DFT results

OH-terminated α-cristobalite SiO2(101), 4.9 single SiOH/nm², reaction O-Mn(C5H5)* + H2 → O-MnH* + CpH (co-reactant's ligand exchange; following O-H* + MnCp2 → O-Mn(C5H5)* + CpH; the grafted Mn is bonded to one O and one OH of the surface), A = 1.63 nm² per surface cell by r2SCAN+rVV10 (remark: the reference surface isn't in its lowest form; the reference surface relaxed to a lower form) -> zero-point energy correction to the activation energy from the adsorbed state -0.01 eV, ZPE contribution to the saddle-point energy relative to the separated reactants 0.06 eV, zero-point vibrational energy (ZPVE) correction to the adsorption energy of the reactant before it reacts 0.07 eV